Relaxed structures from a DFT study of a Si dangling bond (backed by three Si) near the interface of HfO2 on Si(001)

They can include metastable forms and reference structures, such as a clean host or a free molecule. Learned potentials proposed many of the starting structures, and made any amorphous part.

A reaction's end (H7Hf39NO90Si104), relaxed in HSE06:
241
Lattice="10.8885 0 0 0 10.8885 0 -0.3885 -0.5417 31.6355" pbc="T T T"
O 6.489 9.626 0.058
O 1.322 9.382 0.188
O 1.119 4.174 0.302
Si 7.624 8.439 0.442
Si 0.164 10.522 0.402
Si 5.355 10.757 0.479
Si 2.368 3.142 0.579
Si 10.863 5.299 0.658
Si 2.381 8.262 0.74
Si 5.764 5.077 0.767
Si 7.314 3.256 0.868
Si 1.207 1.37 1.702
Si 9.32 9.54 1.715
Si 6.474 1.379 1.935
Si 9.263 4.118 1.923
Si 6.659 6.869 1.946
Si 3.901 9.565 1.919
Si 3.923 4.181 1.967
Si 1.124 6.806 2.028
Si 7.996 0.032 3.145
Si 10.682 2.671 3.144
Si 2.515 0.074 3.205
Si 10.598 8.213 3.233
Si 5.154 2.723 3.33
Si 2.554 5.499 3.328
Si 8.008 5.529 3.322
Si 5.247 8.191 3.271
Si 1.129 9.576 4.547
Si 9.329 1.368 4.559
Si 1.149 4.062 4.553
Si 6.592 4.115 4.598
Si 6.643 9.571 4.558
Si 3.826 1.37 4.668
Si 3.886 6.864 4.662
Si 9.349 6.858 4.677
Si 5.261 0.012 5.938
Si 10.67 0.02 5.94
Si 7.971 2.739 5.923
Si 10.723 5.448 5.946
Si 2.487 8.223 5.947
Si 2.478 2.746 5.982
Si 5.241 5.467 5.979
Si 7.956 8.216 5.969
Si 1.129 1.375 7.313
Si 6.612 1.378 7.304
Si 3.87 4.101 7.329
Si 9.336 4.097 7.281
Si 1.173 6.818 7.321
Si 6.607 6.841 7.311
Si 3.885 9.55 7.29
Si 9.325 9.553 7.328
Si 2.523 0.021 8.631
Si 7.986 5.47 8.625
Si 7.96 0.018 8.684
Si 5.245 2.73 8.668
Si 10.676 2.745 8.66
Si 2.527 5.463 8.697
Si 5.225 8.179 8.655
Si 10.681 8.173 8.67
Si 3.861 1.361 10.014
Si 9.334 1.389 10.021
Si 1.151 4.082 10.039
Si 6.632 4.122 9.98
Si 3.908 6.816 10.044
Si 9.329 6.795 10.029
Si 1.188 9.539 9.992
Si 6.574 9.53 10.025
Si 10.732 0.027 11.336
Si 7.99 2.787 11.345
Si 5.199 -0.001 11.381
Si 2.514 2.711 11.393
Si 5.28 5.434 11.376
Si 10.695 5.445 11.405
Si 7.916 8.124 11.359
Si 2.535 8.187 11.367
Si 6.558 1.46 12.619
Si 9.331 9.524 12.578
Si 3.913 4.063 12.715
Si 1.22 6.799 12.721
Si 1.169 1.354 12.788
Si 9.342 4.09 12.79
Si 6.6 6.761 12.802
Si 3.858 9.516 12.786
Si 7.966 0.076 13.795
Si 10.664 8.172 13.944
Si 5.246 2.723 14.117
Si 2.626 5.441 14.084
Si 5.194 8.111 14.133
Si 2.517 -0.003 14.182
Si -0.148 2.754 14.16
Si 7.974 5.399 14.193
Si 6.664 9.618 15.132
Si 9.223 1.341 15.29
Si 9.451 6.788 15.398
Si 1.098 9.435 15.41
Si 3.945 1.326 15.543
Si 1.298 4.114 15.5
Si 6.575 4.045 15.583
Si 3.905 6.741 15.625
Si 8.092 8.364 16.41
Si 10.305 -0.277 16.54
Si 1.963 7.633 16.635
Si 5.535 0.007 16.727
Si 0.32 5.88 16.699
Si 7.659 2.313 16.76
Si 2.9 2.98 16.873
Si 5.132 5.219 17.087
O 9.157 9.502 17.177
O 6.611 1.135 17.295
O 6.952 7.677 17.298
O 4.021 4.033 17.545
O 4.988 9.918 17.938
O 10.582 0.416 18.006
H 8.35 2.856 17.954
H 2.152 8.065 18.037
O -0.03 5.415 18.203
O 2.349 2.328 18.264
O 5.736 5.76 18.509
Hf 5.988 7.992 19.032
Hf 9.229 10.214 19.297
Hf 1.001 1.381 19.438
O 7.742 8.942 19.392
O 3.92 7.893 19.55
O 1.684 10.289 19.513
Hf 3.689 9.993 19.683
O 10.572 2.816 19.763
O 8.583 6.119 19.84
O 8.08 0.872 19.88
O 4.322 1.059 19.935
Hf 10.12 4.832 19.946
O 5.972 2.997 20.035
Hf 3.933 3.166 20.182
O 10.129 8.729 20.281
Hf 6.844 4.943 20.442
O 2.488 4.557 20.465
O 8.511 3.751 20.637
O 5.514 9.728 20.588
O 6.536 7.111 20.738
O 10.494 0.361 20.759
Hf 6.239 0.913 20.763
O 2.088 1.966 21.04
O 4.823 5.053 21.028
Hf 3.338 6.612 21.108
Hf 8.408 7.829 21.166
Hf 9.218 1.989 21.361
Hf 0.864 9.553 21.449
O 0.351 5.243 21.526
O 1.522 7.62 21.549
O 2.953 10.048 21.604
O 7.67 9.824 21.871
O 7.33 1.913 22.186
O 4.028 2.887 22.21
Hf 1.679 3.792 22.273
O 4.435 7.657 22.298
O 9.153 6.318 22.411
O -0.209 2.791 22.541
O 6.911 4.907 22.488
O 5.257 0.451 22.622
Hf 3.211 0.837 22.714
Hf 5.738 9.079 22.721
O 10.204 8.699 22.825
O 3.034 5.457 22.89
Hf 0.169 6.73 22.983
O 1.095 -0.27 23.231
Hf 5.007 4.538 23.176
O 7.442 7.921 23.249
O 9.236 0.734 23.41
O 2.06 2.224 23.655
Hf 8.647 9.709 23.721
O 0.884 5.019 24.048
Hf 7.865 5.969 24.021
Hf 0.229 1.448 24.058
Hf 6.814 1.449 24.101
O 1.641 7.717 24.315
O 5.879 3.177 24.376
O 6.715 10.322 24.375
O 3.334 -0.284 24.471
O 5.776 5.943 24.515
O 5.018 8.549 24.734
O 9.957 6.604 24.84
Hf 2.618 5.999 24.923
O 3.665 4.261 24.971
O 8.563 4.362 25.224
Hf 1.695 9.549 25.246
O 0.302 2.824 25.52
O 5.21 1.25 25.591
O 8.888 9.553 25.709
O 0.762 0.358 25.751
O 7.989 1.476 25.791
Hf 10.538 4.755 25.786
O 7.69 6.995 25.848
Hf 4.822 10.216 25.879
Hf 5.712 7.213 26.093
Hf 4.451 2.989 26.2
O 1.443 5.625 26.528
O 3.683 6.806 26.463
Hf 9.457 7.693 26.592
O 0.384 8.674 26.724
O 3.096 9.456 26.766
Hf 7.854 3.258 26.902
O 5.947 4.082 26.922
O 6.267 9.148 27.031
Hf 8.08 -0.183 27.318
Hf 0.586 1.78 27.307
O 2.692 2.627 27.263
O 9.839 3.318 27.364
O 9.939 5.908 27.523
O 9.904 0.452 27.843
O 4.57 0.262 27.946
O 7.238 1.663 28.112
Hf 2.356 6.592 28.108
O 6.149 6.688 28.106
O 8.971 8.857 28.22
O 1.501 0.166 28.527
O 3.758 5.245 28.617
O 7.836 4.326 28.721
Hf -0.008 9.676 28.683
Hf 3.179 9.883 28.778
Hf 5.881 4.842 28.918
O 0.755 2.919 28.964
O 4.832 2.906 28.97
O 1.699 8.408 28.981
Hf 2.678 3.545 29.117
Hf 10.187 4.49 29.102
O 1.309 5.279 29.196
Hf 6.406 8.43 29.16
O 7.008 10.376 29.181
Hf 5.694 1.103 29.292
O 4.443 8.436 29.287
H 8.744 2.067 29.567
N 9.42 2.544 30.154
H 10.172 1.89 30.329
O 10.269 10.292 30.507
O 7.47 7.398 30.561
O 4.476 -0.007 30.678
O 2.762 2.472 30.809
O 5.373 4.947 30.84
O 9.878 5.305 30.907
H 6.996 2.338 31.019
H 8.957 2.726 31.034
H 2.651 7.027 31.238

A reaction's end (H7Hf39NO90Si104), relaxed in HSE06:
241
Lattice="10.8885 0 0 0 10.8885 0 -0.3885 -0.5417 31.6355" pbc="T T T"
H 7.919 5.527 0.137
O 1.284 9.314 0.175
O 1.18 4.079 0.317
Si 7.582 8.389 0.397
Si 0.134 10.461 0.405
Si 5.32 10.709 0.438
Si 2.409 3.026 0.547
Si 5.767 4.922 0.744
Si 0.009 5.158 0.67
Si 2.361 8.207 0.715
Si 7.416 3.145 0.835
Si 1.214 1.286 1.69
Si 9.292 9.46 1.699
Si 6.493 1.302 1.899
Si 9.291 4.026 1.95
Si 6.625 6.784 1.886
Si 3.892 9.498 1.896
Si 3.937 4.066 1.962
Si 1.129 6.725 1.999
Si 7.986 -0.051 3.135
Si 2.517 -0.001 3.197
Si 10.71 2.591 3.155
Si 5.24 8.11 3.24
Si 10.593 8.13 3.206
Si 5.183 2.634 3.321
Si 2.563 5.415 3.3
Si 8.011 5.472 3.287
Si 9.332 1.287 4.545
Si 1.167 3.989 4.55
Si 1.124 9.498 4.527
Si 6.636 9.486 4.542
Si 6.607 4.051 4.577
Si 3.885 6.785 4.64
Si 3.839 1.291 4.654
Si 9.343 6.788 4.659
Si 5.264 -0.068 5.928
Si 10.671 -0.058 5.927
Si 7.98 2.67 5.905
Si 10.724 5.378 5.927
Si 2.485 8.145 5.927
Si 2.498 2.674 5.973
Si 5.248 5.396 5.959
Si 7.958 8.147 5.958
Si 1.134 1.305 7.296
Si 6.616 1.31 7.286
Si 3.88 4.034 7.318
Si 9.341 4.028 7.267
Si 1.171 6.749 7.306
Si 6.609 6.771 7.297
Si 3.882 9.475 7.276
Si 9.325 9.485 7.319
Si 2.525 -0.048 8.618
Si 10.683 2.678 8.645
Si 7.989 5.402 8.612
Si 5.227 8.111 8.643
Si 7.963 -0.045 8.673
Si 5.253 2.663 8.656
Si 2.53 5.398 8.683
Si 10.684 8.106 8.66
Si 3.863 1.297 10
Si 9.337 1.328 10.01
Si 1.154 4.02 10.027
Si 6.636 4.058 9.971
Si 9.329 6.731 10.017
Si 3.909 6.753 10.034
Si 1.188 9.476 9.982
Si 6.575 9.468 10.012
Si 10.734 -0.032 11.327
Si 7.995 2.728 11.337
Si 7.919 8.064 11.347
Si 5.202 -0.061 11.37
Si 2.518 2.65 11.38
Si 5.281 5.372 11.367
Si 10.698 5.385 11.394
Si 2.538 8.128 11.357
Si 6.559 1.403 12.611
Si 9.33 9.467 12.569
Si 3.913 4.005 12.706
Si 1.219 6.744 12.711
Si 1.171 1.297 12.778
Si 9.344 4.035 12.782
Si 6.601 6.704 12.791
Si 3.859 9.46 12.776
Si 7.966 0.019 13.788
Si 10.666 8.121 13.937
Si 5.249 2.67 14.11
Si 2.625 5.386 14.073
Si 5.197 8.057 14.123
Si 2.52 -0.057 14.175
Si -0.146 2.7 14.15
Si 7.976 5.347 14.187
Si 6.662 9.566 15.131
Si 9.223 1.29 15.278
Si 9.45 6.741 15.392
Si 1.098 9.388 15.405
Si 3.945 1.277 15.537
Si 1.294 4.065 15.492
Si 6.573 3.999 15.579
Si 3.902 6.691 15.611
Si 8.097 8.321 16.411
Si 10.309 10.571 16.538
Si 1.964 7.584 16.627
Si 5.534 -0.039 16.725
Si 7.661 2.266 16.75
Si 0.318 5.835 16.693
Si 2.898 2.936 16.862
Si 5.125 5.176 17.081
O 9.16 9.462 17.178
O 6.617 1.086 17.288
O 6.962 7.636 17.308
O 4.014 3.99 17.532
H 8.358 2.806 17.941
O 4.987 9.879 17.944
O 10.58 0.388 18.001
H 2.161 8.014 18.028
O 2.333 2.286 18.246
O -0.04 5.384 18.2
O 5.716 5.729 18.504
Hf 5.97 7.97 19.02
Hf 9.221 10.201 19.291
Hf 0.993 1.37 19.439
O 7.717 8.942 19.393
O 1.675 10.274 19.522
O 3.906 7.872 19.561
Hf 3.68 9.98 19.694
O 10.57 2.808 19.77
O 8.575 6.111 19.843
O 8.078 0.863 19.88
O 4.33 1.041 19.934
O 5.972 2.985 20.039
Hf 10.112 4.824 19.952
Hf 3.943 3.145 20.213
O 10.107 8.722 20.292
Hf 6.831 4.922 20.446
O 2.491 4.542 20.478
O 8.506 3.743 20.646
O 5.491 9.704 20.605
O 6.516 7.087 20.721
O 10.488 0.351 20.753
Hf 6.243 0.868 20.775
O 2.09 1.959 21.043
O 4.82 5.034 21.052
Hf 3.343 6.598 21.125
Hf 8.377 7.816 21.151
Hf 9.211 1.976 21.369
O 0.348 5.255 21.525
Hf 0.856 9.558 21.458
O 1.523 7.624 21.559
O 2.943 10.05 21.616
O 7.623 9.861 21.871
O 7.313 1.902 22.191
O 4.044 2.86 22.238
Hf 1.663 3.792 22.27
O 4.424 7.653 22.315
O 9.146 6.332 22.406
O -0.221 2.806 22.54
O 6.906 4.902 22.495
O 5.235 0.436 22.638
Hf 3.188 0.839 22.734
O 10.203 8.718 22.836
Hf 5.705 9.092 22.75
O 3.042 5.425 22.919
Hf 0.168 6.75 22.98
O 1.09 -0.251 23.239
Hf 5.013 4.516 23.217
O 7.426 7.937 23.226
O 9.261 0.73 23.351
O 2.038 2.242 23.661
Hf 8.629 9.737 23.688
O 0.879 5.032 24.048
Hf 7.852 5.986 24.006
Hf 0.212 1.467 24.07
Hf 6.768 1.465 24.1
O 1.64 7.72 24.328
O 5.933 3.215 24.429
O 6.705 10.337 24.409
O 3.306 -0.274 24.489
O 5.757 5.973 24.5
O 9.95 6.634 24.826
O 4.995 8.573 24.752
Hf 2.624 5.992 24.935
O 3.675 4.251 25.074
O 8.567 4.404 25.221
Hf 1.656 9.565 25.25
O 0.255 2.848 25.527
O 5.145 1.287 25.596
O 8.037 1.519 25.713
O 8.879 9.588 25.681
O 0.733 0.394 25.775
Hf 10.54 4.794 25.755
O 7.679 7.022 25.828
Hf 4.764 10.241 25.913
Hf 5.708 7.231 26.086
Hf 4.435 2.989 26.356
O 1.434 5.677 26.54
O 3.692 6.819 26.466
Hf 9.437 7.754 26.555
O 0.352 8.715 26.716
O 3.035 9.454 26.773
Hf 7.842 3.259 26.854
O 5.988 4.168 26.901
O 6.241 9.152 27.039
Hf 8.035 -0.175 27.273
Hf 0.516 1.808 27.336
O 2.548 2.671 27.304
O 9.818 3.384 27.368
O 9.925 5.977 27.506
O 4.51 0.241 27.935
O 9.832 0.488 27.852
O 7.085 1.636 27.927
Hf 2.409 6.679 28.105
O 6.153 6.695 28.115
O 8.932 8.887 28.192
O 1.444 0.203 28.538
O 3.733 5.258 28.634
O 4.746 2.902 28.717
Hf -0.06 9.708 28.687
O 7.826 4.226 28.795
Hf 3.13 9.926 28.804
Hf 5.854 4.851 28.883
Hf 10.234 4.627 29.004
O 1.634 8.445 28.987
O 0.605 2.959 29.069
Hf 2.588 3.579 29.128
O 6.961 -0.487 29.161
O 1.296 5.344 29.161
O 4.338 8.368 29.191
Hf 6.325 8.46 29.156
Hf 5.695 1.144 29.281
H 7.623 2.891 30.17
O 7.447 7.387 30.501
O 10.207 10.25 30.523
O 4.418 -0.07 30.632
H 7.998 1.389 30.694
N 7.279 2.112 30.753
O 2.787 2.417 30.754
O 5.287 4.716 30.797
O 9.929 5.126 30.888
H 2.63 6.987 31.201
H 8.018 5.225 31.258
O 6.046 9.024 31.603

A reaction's end (H7Hf39NO90Si104), relaxed in r2SCAN:
241
Lattice="10.8885 0 0 0 10.8885 0 -0.3885 -0.5417 31.6355" pbc="T T T"
O 1.326 9.37 0.159
O 1.168 4.149 0.283
Si 7.637 8.374 0.359
Si 0.154 10.496 0.404
Si 5.326 10.671 0.411
Si 2.379 3.08 0.54
Si 5.905 4.947 0.744
Si 10.849 5.194 0.658
Si 2.383 8.233 0.686
Si 7.543 3.147 0.804
Si 1.235 1.318 1.693
Si 9.32 9.475 1.683
Si 6.536 1.311 1.839
Si 3.992 4.105 1.901
Si 6.713 6.8 1.894
Si 3.921 9.49 1.899
Si 9.337 4.037 1.997
Si 1.138 6.751 1.959
Si 8.008 -0.036 3.114
Si 2.553 0.017 3.187
Si 10.755 2.605 3.184
Si 5.29 8.116 3.232
Si 10.626 8.152 3.197
Si 5.219 2.649 3.27
Si 2.596 5.438 3.254
Si 8.056 5.485 3.321
Si 9.355 1.295 4.543
Si 1.219 4.018 4.547
Si 1.155 9.52 4.522
Si 6.672 9.504 4.538
Si 3.883 1.316 4.632
Si 6.627 4.057 4.572
Si 3.916 6.795 4.62
Si 9.392 6.814 4.671
Si 5.298 -0.046 5.923
Si 10.699 -0.041 5.93
Si 8.007 2.684 5.906
Si 10.77 5.399 5.934
Si 2.522 8.163 5.917
Si 2.543 2.694 5.968
Si 5.271 5.408 5.955
Si 7.994 8.168 5.962
Si 1.168 1.328 7.291
Si 6.647 1.327 7.293
Si 9.374 4.047 7.266
Si 3.913 4.052 7.328
Si 1.211 6.772 7.314
Si 6.637 6.788 7.294
Si 3.914 9.496 7.274
Si 9.357 9.504 7.329
Si 2.555 -0.027 8.621
Si 10.716 2.698 8.65
Si 8.02 5.421 8.616
Si 5.258 8.13 8.646
Si 7.995 -0.026 8.684
Si 5.286 2.682 8.668
Si 2.564 5.417 8.695
Si 10.718 8.126 8.67
Si 3.891 1.317 10.012
Si 9.369 1.35 10.021
Si 1.183 4.041 10.039
Si 6.668 4.078 9.983
Si 3.941 6.775 10.046
Si 9.358 6.75 10.027
Si 1.219 9.499 9.994
Si 6.604 9.486 10.024
Si -0.125 -0.01 11.343
Si 5.229 -0.041 11.384
Si 2.547 2.672 11.398
Si 8.024 2.747 11.354
Si 5.312 5.394 11.383
Si 10.725 5.406 11.41
Si 2.568 8.149 11.373
Si 7.949 8.084 11.364
Si 6.585 1.423 12.63
Si 9.358 9.49 12.59
Si 3.941 4.029 12.73
Si 1.245 6.767 12.73
Si 1.199 1.321 12.8
Si 9.37 4.056 12.802
Si 6.629 6.724 12.813
Si 3.887 9.482 12.796
Si 7.992 0.041 13.812
Si 10.692 8.144 13.963
Si 5.276 2.691 14.138
Si 2.65 5.41 14.101
Si 5.224 8.08 14.148
Si 2.547 -0.035 14.199
Si -0.121 2.722 14.176
Si 8.001 5.366 14.213
Si 6.688 9.589 15.156
Si 9.243 1.316 15.307
Si 9.475 6.761 15.419
Si 1.124 9.414 15.435
Si 1.316 4.088 15.523
Si 3.968 1.298 15.57
Si 6.6 4.017 15.613
Si 3.927 6.72 15.645
Si 8.117 8.336 16.438
Si 10.331 10.596 16.561
Si 0.344 5.862 16.727
Si 1.988 7.616 16.667
Si 5.558 -0.022 16.754
Si 7.686 2.287 16.795
Si 2.916 2.957 16.896
Si 5.147 5.198 17.109
O 9.183 9.48 17.201
O 6.641 1.1 17.334
O 6.979 7.64 17.327
O 4.034 4.013 17.572
O 10.59 0.423 18.022
H 8.387 2.832 17.984
O 5.006 9.882 17.963
H 2.17 8.05 18.069
O -0.01 5.413 18.238
O 2.353 2.316 18.289
O 5.734 5.751 18.537
Hf 5.973 7.992 19.033
Hf 9.228 10.227 19.308
O 7.716 8.977 19.4
Hf 0.996 1.396 19.465
O 1.673 10.291 19.539
O 3.909 7.883 19.578
Hf 3.677 9.994 19.705
O 10.574 2.837 19.782
O 8.577 6.144 19.843
O 8.084 0.896 19.879
O 4.334 1.055 19.926
O 5.976 3.01 20.027
Hf 10.116 4.855 19.979
Hf 3.945 3.161 20.212
O 10.114 8.74 20.305
Hf 6.83 4.947 20.445
O 2.486 4.553 20.487
O 5.489 9.719 20.621
O 8.505 3.773 20.663
O 6.516 7.119 20.742
O 10.487 0.375 20.778
Hf 6.248 0.884 20.772
O 2.09 1.967 21.072
O 4.819 5.054 21.06
Hf 3.343 6.615 21.142
Hf 8.38 7.844 21.164
Hf 9.208 2.003 21.383
O 0.356 5.283 21.547
Hf 0.862 9.581 21.476
O 1.529 7.648 21.578
O 2.954 10.067 21.634
O 7.627 9.902 21.876
O 7.302 1.936 22.184
O 4.058 2.871 22.246
Hf 1.668 3.814 22.288
O 4.425 7.67 22.333
O 9.15 6.355 22.411
O 6.907 4.934 22.497
O 5.239 0.457 22.646
O -0.222 2.835 22.551
Hf 3.192 0.862 22.753
Hf 5.701 9.117 22.759
O 3.043 5.435 22.939
O 10.204 8.744 22.856
Hf 0.174 6.774 23.001
O 1.084 -0.226 23.249
Hf 5.021 4.526 23.229
O 7.424 7.967 23.233
O 9.242 0.766 23.362
O 2.041 2.268 23.686
Hf 8.629 9.764 23.703
Hf 7.847 6.015 24.007
Hf 0.206 1.492 24.081
Hf 6.771 1.482 24.09
O 0.875 5.05 24.067
O 1.65 7.736 24.349
O 5.99 3.249 24.429
O 6.696 10.352 24.428
O 3.293 -0.249 24.504
O 5.738 6.001 24.503
O 9.95 6.67 24.839
O 4.971 8.601 24.761
Hf 2.628 5.999 24.963
O 3.676 4.249 25.098
O 8.562 4.435 25.205
Hf 1.647 9.582 25.271
O 0.24 2.875 25.533
O 5.124 1.32 25.579
O 8.036 1.53 25.716
O 8.875 9.623 25.695
O 0.707 0.411 25.79
Hf 10.534 4.825 25.771
O 7.665 7.055 25.827
Hf 4.752 10.273 25.927
Hf 5.691 7.26 26.086
Hf 4.403 2.985 26.402
O 3.69 6.824 26.5
O 1.426 5.693 26.566
Hf 9.417 7.782 26.571
O 0.344 8.73 26.737
Hf 7.808 3.286 26.807
O 3.026 9.474 26.788
O 5.958 4.202 26.883
O 6.236 9.191 27.05
Hf 8.004 -0.149 27.279
Hf 0.468 1.834 27.344
O 2.491 2.714 27.311
O 9.776 3.405 27.357
O 9.887 6.005 27.512
O 4.489 0.296 27.949
O 9.797 0.519 27.871
O 7.036 1.671 27.913
Hf 2.394 6.728 28.145
O 6.158 6.725 28.104
O 8.906 8.914 28.209
O 1.427 0.235 28.537
O 4.706 2.951 28.699
O 3.698 5.314 28.732
Hf -0.075 9.737 28.694
O 7.822 4.265 28.759
Hf 3.123 9.959 28.835
Hf 5.853 4.888 28.86
Hf 10.127 4.651 29.015
O 1.612 8.485 29.023
O 0.53 2.995 29.083
Hf 2.502 3.64 29.113
O 4.312 8.353 29.143
O 6.932 -0.455 29.186
O 1.219 5.396 29.176
Hf 6.313 8.478 29.164
Hf 5.689 1.194 29.308
H 7.73 2.924 30.134
O 7.477 7.362 30.464
O 10.196 10.289 30.529
O 4.353 -0.166 30.605
H 8.143 1.412 30.628
N 7.423 2.131 30.718
O 2.704 2.425 30.709
O 5.472 4.769 30.801
O 9.744 5.092 30.916
H 4.436 2.183 30.986
H 5.157 2.145 31.24
H 2.654 7.021 31.165
O 6.053 8.982 31.563

A reaction's end (H7Hf39NO90Si104), relaxed in r2SCAN:
241
Lattice="10.8885 0 0 0 10.8885 0 -0.3885 -0.5417 31.6355" pbc="T T T"
O 1.343 9.361 0.135
O 1.191 4.091 0.281
Si 7.645 8.366 0.352
Si 0.176 10.486 0.412
Si 5.343 10.678 0.408
Si 2.452 3.059 0.518
Si 7.554 3.08 0.612
Si 5.934 4.935 0.699
Si -0.004 5.152 0.69
Si 2.404 8.226 0.672
Si 1.276 1.309 1.685
Si 9.341 9.457 1.678
Si 6.596 1.3 1.792
Si 4.043 4.088 1.887
Si 6.731 6.778 1.879
Si 3.94 9.484 1.887
Si 9.314 4.003 1.979
Si 1.178 6.732 1.95
Si 8.042 -0.041 3.103
Si 2.576 0.002 3.184
Si 5.275 2.633 3.239
Si 10.777 2.605 3.162
Si 2.64 5.422 3.242
Si 5.313 8.105 3.215
Si 10.655 8.13 3.185
Si 8.078 5.469 3.307
Si 9.392 1.288 4.531
Si 1.249 4.006 4.529
Si 1.177 9.505 4.515
Si 6.696 9.496 4.521
Si 3.924 1.308 4.608
Si 6.656 4.045 4.561
Si 3.945 6.785 4.612
Si 9.416 6.796 4.656
Si 5.322 -0.057 5.91
Si 10.724 -0.054 5.923
Si 2.577 2.683 5.948
Si 8.035 2.672 5.895
Si 5.297 5.394 5.946
Si 10.797 5.386 5.92
Si 2.546 8.15 5.909
Si 8.019 8.158 5.946
Si 1.197 1.319 7.276
Si 6.67 1.317 7.282
Si 3.934 4.042 7.319
Si 9.399 4.037 7.256
Si 1.232 6.761 7.304
Si 6.661 6.779 7.282
Si 3.936 9.487 7.263
Si 9.377 9.493 7.32
Si 2.576 -0.037 8.612
Si 10.74 2.687 8.638
Si 8.042 5.412 8.606
Si 5.279 8.12 8.636
Si 8.013 -0.036 8.676
Si 5.307 2.672 8.658
Si 2.582 5.406 8.687
Si 10.737 8.115 8.661
Si 3.909 1.309 10.004
Si 9.387 1.343 10.011
Si 1.2 4.033 10.033
Si 6.686 4.071 9.975
Si 9.375 6.742 10.02
Si 3.958 6.767 10.037
Si 1.236 9.492 9.986
Si 6.62 9.478 10.017
Si -0.11 -0.019 11.337
Si 8.04 2.739 11.347
Si 5.244 -0.049 11.38
Si 2.563 2.663 11.392
Si 5.327 5.385 11.376
Si 10.739 5.397 11.405
Si 2.582 8.141 11.366
Si 7.963 8.076 11.357
Si 6.597 1.417 12.626
Si 9.37 9.485 12.584
Si 3.953 4.023 12.725
Si 1.256 6.762 12.725
Si 1.211 1.313 12.795
Si 9.382 4.049 12.798
Si 6.64 6.718 12.807
Si 3.897 9.476 12.793
Si 8 0.033 13.809
Si 10.702 8.14 13.96
Si 5.284 2.685 14.136
Si 2.659 5.403 14.096
Si 5.232 8.073 14.143
Si 2.555 -0.041 14.199
Si -0.111 2.714 14.171
Si 8.009 5.36 14.209
Si 6.691 9.586 15.155
Si 9.251 1.309 15.302
Si 9.478 6.76 15.414
Si 1.128 9.411 15.438
Si 1.321 4.085 15.52
Si 3.972 1.297 15.572
Si 6.605 4.014 15.612
Si 3.932 6.714 15.641
Si 8.118 8.333 16.438
Si 10.329 10.591 16.566
Si 0.344 5.858 16.723
Si 1.992 7.609 16.664
Si 5.562 -0.023 16.755
Si 7.694 2.283 16.79
Si 2.916 2.956 16.898
Si 5.149 5.196 17.11
O 9.18 9.477 17.207
O 6.65 1.096 17.332
O 6.98 7.639 17.329
O 4.037 4.01 17.581
O 10.576 0.426 18.027
H 8.394 2.826 17.98
O 5.008 9.886 17.97
H 2.175 8.037 18.069
O -0.02 5.414 18.233
O 2.346 2.328 18.297
O 5.731 5.754 18.539
Hf 5.967 7.998 19.028
Hf 9.207 10.239 19.313
O 7.701 8.985 19.403
Hf 0.978 1.403 19.463
O 1.664 10.302 19.544
O 3.903 7.898 19.58
Hf 3.669 10.007 19.71
O 10.555 2.843 19.783
O 8.564 6.152 19.849
O 8.062 0.907 19.892
O 4.313 1.072 19.929
O 5.956 3.021 20.041
Hf 10.102 4.863 19.974
Hf 3.918 3.179 20.194
O 10.099 8.753 20.306
O 2.464 4.569 20.478
Hf 6.815 4.961 20.452
O 5.478 9.744 20.636
O 8.488 3.781 20.664
O 6.503 7.132 20.748
O 10.468 0.385 20.784
Hf 6.225 0.917 20.782
O 2.063 1.975 21.073
O 4.798 5.072 21.054
Hf 3.325 6.633 21.138
Hf 8.368 7.855 21.172
Hf 9.19 2.015 21.387
O 0.336 5.29 21.548
Hf 0.846 9.593 21.478
O 1.509 7.658 21.577
O 2.939 10.079 21.64
O 7.629 9.897 21.879
O 7.29 1.95 22.203
O 4.013 2.901 22.232
Hf 1.654 3.823 22.284
O 4.41 7.68 22.336
O 9.13 6.358 22.42
O 6.885 4.931 22.508
O -0.238 2.843 22.554
O 5.218 0.486 22.656
Hf 3.173 0.881 22.75
Hf 5.694 9.127 22.755
O 3.013 5.459 22.931
O 10.186 8.749 22.857
Hf 0.154 6.781 23
Hf 4.985 4.549 23.218
O 7.408 7.968 23.243
O 1.062 -0.215 23.255
O 9.211 0.784 23.399
O 2.025 2.282 23.692
Hf 8.616 9.769 23.713
Hf 7.831 6.015 24.017
Hf 0.19 1.506 24.087
Hf 6.767 1.485 24.113
O 0.855 5.063 24.073
O 1.624 7.757 24.347
O 5.876 3.217 24.415
O 6.683 10.36 24.406
O 3.272 -0.217 24.52
O 5.731 6 24.513
O 9.931 6.68 24.847
O 4.962 8.608 24.763
Hf 2.603 6.024 24.961
O 3.646 4.284 25.084
O 8.543 4.434 25.233
Hf 1.619 9.596 25.276
O 0.213 2.887 25.536
O 5.167 1.301 25.656
O 8.838 9.638 25.711
O 0.692 0.43 25.798
O 7.993 1.536 25.777
Hf 10.52 4.842 25.78
O 7.652 7.064 25.833
Hf 4.714 10.265 25.934
Hf 5.682 7.266 26.092
Hf 4.419 3.017 26.356
O 3.685 6.832 26.49
O 1.413 5.717 26.574
Hf 9.395 7.795 26.58
O 0.308 8.762 26.732
O 2.99 9.45 26.793
Hf 7.832 3.29 26.876
O 5.989 4.2 26.871
O 6.208 9.206 27.071
Hf 7.986 -0.136 27.309
O 2.491 2.713 27.293
Hf 0.483 1.852 27.35
O 9.808 3.439 27.391
O 9.88 6.03 27.532
O 4.394 0.284 27.941
O 9.785 0.537 27.891
O 7.081 1.695 28.039
Hf 2.418 6.731 28.147
O 6.153 6.724 28.111
O 8.881 8.932 28.222
O 1.409 0.233 28.549
O 4.697 2.957 28.65
O 3.714 5.303 28.689
Hf -0.099 9.745 28.698
O 7.82 4.233 28.814
Hf 5.861 4.878 28.87
Hf 3.077 9.932 28.858
Hf 10.202 4.686 29.036
O 1.576 8.474 29.016
O 0.562 2.993 29.105
Hf 2.55 3.621 29.114
O 4.279 8.331 29.144
O 6.899 -0.44 29.219
O 1.256 5.402 29.194
Hf 6.292 8.472 29.184
Hf 5.582 1.172 29.255
H 8.249 2.704 30.034
H 8.348 1.103 30.479
O 7.491 7.363 30.452
O 10.19 10.301 30.545
O 4.351 -0.144 30.61
O 2.807 2.428 30.705
N 8.438 2.063 30.826
O 5.4 4.846 30.787
H 6.117 2.16 30.927
O 9.784 5.054 30.936
H 9.414 2.174 31.104
H 2.675 7.022 31.148
O 6.045 8.962 31.539
